third transition state in the aqueous cleavage of the In-O bond of [In(OH)3-OSi(OH)3]⁻ (a cluster model of a silicate of In) by HF, 3 further explicit waters, etchant at 1 mol/L, a path on which the metal first binds the new group; at this point: In-O breaks by ωB97M-V/SMD//B3LYP-D4 → Wiberg bond order between the central In and the leaving O 0.13